LuThN2 (space group I41/amd) by r2SCAN meta-GGA -> enthalpy of formation -1.8 eV/atom
Rh₃Sn (space group P6₃/mmc) by r2SCAN meta-GGA -> enthalpy of formation -0.3 eV/atom
LiYF4 (space group I41/a) by r²SCAN0 -> enthalpy of formation -4.2 eV/atom
Na₃HoCl₆ (space group P2₁/c) by r²SCAN+rVV10 -> enthalpy of formation -2.4 eV/atom
L21 ScPd₂Ga by r2SCAN meta-GGA -> enthalpy of formation -0.9 eV/atom
LaTeCl (space group P4/nmm) by DFT (PBE) -> enthalpy of formation -2.0 eV/atom
BiBO3 (space group P2/c) by HSE06+D3 -> enthalpy of formation -1.9 eV/atom
ScHS (space group P63/mmc) by DFT (PBE) -> enthalpy of formation -1.3 eV/atom